First-principles data

| crystal | symmetry | theory | heat of formation [eV/atom] |
|---|---|---|---|
| NaIn2GaI4 | P2/m | r2SCAN meta-GGA | -0.81 |
| Sn2Si11C | Imm2 | r2SCAN meta-GGA | 0.25 |